Simulation summary

compound	space group	system	theory	average nearest-neighbor outward relaxation at the defect site [Å]	largest host-atom relaxation distance [Å]
monoclinic GeSiO₄	C2, monoclinic	neutral Vac_O center (site 3 of 5), 36-atom cell	r²SCAN	-0.313	0.715
stishovite (SiO₂)	-	neutral Vac_O center, 24-atom cell	r²SCAN	-0.046	0.079
rhombohedral LaAlO3	R-3c	neutral La-on-Al antisite, 40-atom cell	GGA-PBEsol	0.262	0.398
orthorhombic In₄PAs₃	Cmm2, orthorhombic	neutral Vac_P center, 32-atom cell	GGA-PBE	-0.130	0.527